DFT results

We ran rev-vdW-DF2//r2SCAN+rVV10 on the removal of one surface atom as H2O(g) on aminated monoclinic HfO2(001), with 3.8 bridging NH2 and 3.8 bridging OH per nm², after adsorbing 3.8 HF per nm² (1.05 nm² cell) (remark: not checked against measurements; a rebuilt layer, which a real surface needn't reach; an upper bound; the starting surface has a lower form) and found that its energy cost of removal at the easiest site found, with any ligands abstracted from the surface is 1.87 eV. When the removal of one surface atom as GeCl4(g) on initially bare rutile GeO₂(110) surface at HCl coverage of 3.7 nm⁻² (lateral cell area of 1.07 nm²) is calculated with rev-vdW-DF2//r2SCAN+rVV10 (remark: not checked against measurements; an upper bound; sensitive to the slab's thickness), the energy cost of removal at the easiest site found, with any ligands abstracted from the surface is 4.16 eV. We ran RPBE//r2SCAN+rVV10 on the removal of one surface atom as NbI3(g) on I adsorbed on clean Nb(110), coverage 9.8 nm⁻² (lateral cell area of 0.92 nm²) (remark: not checked against measurements; a rebuilt layer, which a real surface needn't reach; an upper bound) and found that its energy cost of removal at the easiest site found, with any ligands abstracted from the surface is 0.72 eV. We ran r2SCAN+rVV10 on the removal of one surface atom as RhBr4(g) on Br adsorbed on clean Rh(100), coverage 10.5 nm⁻² (lateral cell area of 1.15 nm²) (remark: not checked against measurements; a rebuilt layer, which a real surface needn't reach; an upper bound; its electronic state is in doubt; r2SCAN+rVV10's magnetism here may be an artefact) and found that its energy cost of removal at the easiest site found, with any ligands abstracted from the surface is 1.82 eV. We ran r2SCAN+rVV10 on the removal of one surface atom as Ni(g) on initially bare NiSi(010), in the setting Pnma, whose b is the shortest axis, after adsorbing 7.1 N per nm² (1.13 nm² cell) (remark: not checked against measurements; a rebuilt layer, which a real surface needn't reach; an upper bound; the starting surface has a lower form) and found that its energy cost of removal at the easiest site found, with any ligands abstracted from the surface is 6.56 eV. When the removal of one surface atom as RuBr3(g) on initially bare Ru(10-10), after adsorbing 8.7 Br per nm² (0.92 nm² cell) is calculated with r2SCAN+rVV10 (remark: not checked against measurements; an upper bound; r2SCAN+rVV10's magnetism here may be an artefact), the energy cost of removal at the easiest site found, with any ligands abstracted from the surface is 7.68 eV. When the removal of one surface atom as Ir(g) on initially bare Ir(100), after adsorbing 3.4 I per nm² (1.18 nm² cell) is calculated with rev-vdW-DF2//r2SCAN+rVV10 (remark: not checked against measurements; an upper bound), the energy cost of removal at the easiest site found, with any ligands abstracted from the surface is 8.11 eV. We ran r2SCAN+rVV10 on the removal of one surface atom as CBr4(g) on diamond(100)-(2×1), with one H on each dimer atom, after replacing 7.9 H per nm² by Br (lateral cell area of 1.01 nm²) (remark: not checked against measurements; an upper bound) and found that its energy cost of removal at the easiest site found, with any ligands abstracted from the surface is 9.06 eV. We ran HSE06//r2SCAN+rVV10 on the removal of one surface atom as GaF3(g) on F-substituted (1.0 N per nm², 3 F per N removed) GaN(10-10) with one F atop each top Ga and one H atop each top N (lateral cell area of 0.99 nm²) (remark: not checked against measurements; a rebuilt layer, which a real surface needn't reach; an upper bound) and found that its energy cost of removal at the easiest site found, with any ligands abstracted from the surface is 1.21 eV. We ran r2SCAN+rVV10 on the removal of one surface atom as SiBr(g) on 4H-SiC(0001), with one H on each top Si atom, after replacing 9.2 H per nm² by Br (0.98 nm² cell) (remark: not checked against measurements; a rebuilt layer, which a real surface needn't reach; an upper bound; on the hexagonally stacked one of this polytype's two terraces) and found that its energy cost of removal at the easiest site found, with any ligands abstracted from the surface is 6.84 eV. When the removal of one surface atom as NbF5(g) on initially bare NbN(100), after replacing 5.2 N per nm² by 3 F each (0.78 nm² cell) is calculated with RPBE//r2SCAN+rVV10 (remark: not checked against measurements; a rebuilt layer, which a real surface needn't reach; an upper bound; the slab may be too thin), the energy cost of removal at the easiest site found, with any ligands abstracted from the surface is 1.85 eV. When the removal of one surface atom as NO(g) on initially bare ZrN(100), after adsorbing 2.4 O per nm² (0.84 nm² cell) is calculated with RPBE//r2SCAN+rVV10 (remark: not checked against measurements; a rebuilt layer, which a real surface needn't reach; an upper bound), the energy cost of removal at the easiest site found, with any ligands abstracted from the surface is 5.22 eV. We ran r2SCAN+rVV10 on the removal of one surface atom as AlI(g) on I adsorbed on clean Al(100), coverage 3.1 nm⁻² (lateral cell area of 1.27 nm²) (remark: not checked against measurements; a rebuilt layer, which a real surface needn't reach; an upper bound) and found that its energy cost of removal at the easiest site found, with any ligands abstracted from the surface is 2.46 eV. We ran RPBE//r2SCAN+rVV10 on the removal of one surface atom as GaH3(g) on initially clean GaAs(110) after adsorption of 17.7 H atoms per nm² (lateral cell area of 1.35 nm²) (remark: not checked against measurements; a rebuilt layer, which a real surface needn't reach; an upper bound) and found that its energy cost of removal at the easiest site found, with any ligands abstracted from the surface is 1.54 eV. We ran RPBE//r2SCAN+rVV10 on the removal of one surface atom as Ni(g) on initially clean NiAl(110) after adsorption of 13.0 N atoms per nm² (lateral cell area of 0.92 nm²) (remark: not checked against measurements; a rebuilt layer, which a real surface needn't reach; an upper bound; its electronic state is in doubt; r2SCAN+rVV10's magnetism here may be an artefact) and found that its energy cost of removal at the easiest site found, with any ligands abstracted from the surface is 4.91 eV. We ran rev-vdW-DF2//r2SCAN+rVV10 on the removal of one surface atom as W(g) on F adsorbed on clean W(100), coverage 15.0 nm⁻² (lateral cell area of 0.80 nm²) (remark: not checked against measurements; an upper bound; r2SCAN+rVV10's magnetism here may be an artefact) and found that its energy cost of removal at the easiest site found, with any ligands abstracted from the surface is 10.92 eV.